Computed values

At the PBEsol level, perovskite SrTiO3 with 3 Ba for Sr in 4 formula units (lowest arrangement found, (001) film at -2% biaxial strain, space group P4mm, pseudocubic axes a ≤ b, single domain at 0 K and fixed strain) (remark: the same calculation in r2SCAN+rVV10 missed its lab check; for one orientation of the dopants; the cell is polar, so this may be a frozen ferroelectric's response; omits the quantum motion that keeps real SrTiO3 non-polar) shows a mean static permittivity of 112, a static permittivity normal to the film of 27.3, a static permittivity along a of 155, a static permittivity along b of 155 and a static permittivity along c of 27.3.
At the r2SCAN+rVV10 level, lanthanum–yttrium co-doped tetragonal ZrO2 (P42/nmc), on 6.25% and 6.25% of cation sites respectively, with 3.12% of O sites vacant as compensation (stress-free, one quasi-random Zr28La2Y2O62 cell) (remark: this method missed its lab check) shows a mean static permittivity (at fixed strain) of 34.8, a lowest principal static permittivity (at fixed strain) of 24.3, a middle principal static permittivity (at fixed strain) of 35.5 and a highest principal static permittivity (at fixed strain) of 44.5.
According to LDA, monoclinic (P21/c) HfO2 with Sn on 18.8% of the cation sites (stress-free, one quasi-random Hf26Sn6O64 cell) has a mean static permittivity (at fixed strain) of 17.4, a lowest principal static permittivity (at fixed strain) of 14.3, a middle principal static permittivity (at fixed strain) of 17.9 and a highest principal static permittivity (at fixed strain) of 20.0.
At the r2SCAN level, (Y, Nb) co-doped monoclinic HfO2 (P21/c) with 6.25% Y and 6.25% Nb on the cation sites (clamped to the polar phase's (001) plane at -2% biaxial strain, in its own lowest orientation, one quasi-random Hf28Y2Nb2O64 cell) (remark: not checked against measurements) shows a mean static permittivity (at fixed strain) of 17.7, a static permittivity normal to the film (at fixed strain, with its long axis along the film's normal and its twofold axis in the film's plane) of 15.1, a mean optical permittivity of 4.66, a lowest principal static permittivity (at fixed strain) of 14.6, a middle principal static permittivity (at fixed strain) of 18.9 and a highest principal static permittivity (at fixed strain) of 19.6.
At the HSE06 level, monoclinic (P21/c) ZrO2 with Si on 3.12% of the cation sites and uncompensated vacancies on 1.56% of the O sites (stress-free, one quasi-random Zr31SiO63 cell) (remark: not checked against measurements) shows a mean static permittivity (at fixed strain) of 18.7, a mean optical permittivity of 4.61, a lowest principal static permittivity (at fixed strain) of 15.9, a middle principal static permittivity (at fixed strain) of 19.1 and a highest principal static permittivity (at fixed strain) of 21.2.
According to r2SCAN, monoclinic (P21/c) ZrO2 with Y on 12.5% of the cation sites and compensating vacancies on 3.12% of the O sites, with the dopants clustered on neighbouring sites (stress-free, Zr28Y4O62 cell) has a mean static permittivity (at fixed strain) of 19.4, a mean optical permittivity of 4.66, a lowest principal static permittivity (at fixed strain) of 16.7, a middle principal static permittivity (at fixed strain) of 19.7 and a highest principal static permittivity (at fixed strain) of 21.6.
At the LDA level, monoclinic HfO2 (P21/c) alloyed with Ti at 12.5% of the metal sites (clamped to the polar phase's (111) plane at -2% biaxial strain, in its own lowest orientation, one quasi-random Hf28Ti4O64 cell) (remark: not checked against measurements; the monoclinic phase is strongly distorted) shows a mean static permittivity (at fixed strain) of 23.5, a static permittivity normal to the film (at fixed strain, with its long axis at about 55° to the film's normal, its twofold axis at about 55° to the film's normal and the normal within its acute angle) of 22.8, a mean optical permittivity of 5.25, a lowest principal static permittivity (at fixed strain) of 15.8, a middle principal static permittivity (at fixed strain) of 22.1 and a highest principal static permittivity (at fixed strain) of 32.6.
According to r2SCAN, HfO2 in the tetragonal P42/nmc phase with 6.25% yttrium and 6.25% tantalum substitution on the cation sublattice (clamped to the polar phase's (001) plane at -2% biaxial strain, in its own lowest orientation, one quasi-random Hf28Y2Ta2O64 cell) (remark: the same calculation in r2SCAN+rVV10 missed its lab check; the tetragonal cell is distorted, and is tetragonal only on average) has a mean static permittivity (at fixed strain) of 31.4, a static permittivity normal to the film (at fixed strain, with its fourfold axis along the film's normal) of 19.1, a lowest principal static permittivity (at fixed strain) of 18.9, a middle principal static permittivity (at fixed strain) of 31.3 and a highest principal static permittivity (at fixed strain) of 44.1.